Within PET-OMat-S (machine-learned potential), the Sc-Al compound ScAl2 (space group Fd-3m) (same cell size and shape as YAl2) is found to have a lowest optical phonon at the zone centre (negative if imaginary) of 137.5 cm⁻¹. In the lab, F2Zn (P42/mnm) shows a refractive index of 1.497 (rutile, single crystal). Within r2SCAN, rutile F2Zn is found to have a lowest optical phonon at the zone centre (negative if imaginary) of 57.88 cm⁻¹, a mean electronic relative permittivity of 2.417, a long-wavelength refractive index (mean over directions) of 1.555 and a birefringence (extraordinary less ordinary index) of 0.032. the W-Mo compound WMo2 (space group P-3m1) was studied in PBE, where its lowest optical phonon at the zone centre (negative if imaginary) equals 173.0 cm⁻¹. delafossite AlAuO2 (space group R-3m) was studied in LDA, where its lowest optical phonon at the zone centre (negative if imaginary) equals 123.1 cm⁻¹, its mean electronic relative permittivity equals 8.926 and its long-wavelength refractive index (mean over directions) equals 2.988. D022 TaAl3 (space group I4/mmm) was studied in LDA (remark: doubtful: differences from other cells or methods may come from unequal k-meshes, smearings or other settings), where its lowest optical phonon at the zone centre (negative if imaginary) equals 162.7 cm⁻¹. Within optB88-vdW, BaZrS3 (space group P3m1) is found to have a lowest optical phonon at the zone centre (negative if imaginary) of 83.03 cm⁻¹. Within PBEsol, I6LiSbTl2 (space group Fm-3m) is found to have a lowest optical phonon at the zone centre (negative if imaginary) of -41.93 cm⁻¹, a mean electronic relative permittivity of 6.527, a long-wavelength refractive index (mean over directions) of 2.555 and a birefringence (extraordinary less ordinary index) of 0.000. In experiments on unstrained GaP (F-43m), the electronic permittivity is 9.1 (optical dielectric constant). In experiments on unstrained GaP (zincblende, F-43m), the refractive index is 3.45 (298 K). Within PBEsol, wurtzite GaP (space group P63mc) (-0.75% biaxial strain in the (0001) plane) is found to have a lowest optical phonon at the zone centre (negative if imaginary) of 74.24 cm⁻¹, a mean electronic relative permittivity of 10.33 and a long-wavelength refractive index (mean over directions) of 3.215.